Calculations on gaseous PbOCl2⁺ (doublet, cation of: dichlorooxolead) with ωB97X-D3(BJ) yield an interatomic distance d(Pb-O) of 2.021 angstrom, a distance from central Pb to ligand Cl of 2.292 angstrom, a Cl–Pb–Cl valence angle of 124 degrees and a chlorine–lead–oxygen angle of 118 degrees. With ωB97X-D3(BJ), we obtain for gaseous Pb(OH)3 (name: trihydroxolead) a distance from central Pb to ligand O of 2.085 angstrom, a smallest O–Pb–O bond angle of 105 degrees and a maximum O–Pb–O valence angle of 106 degrees.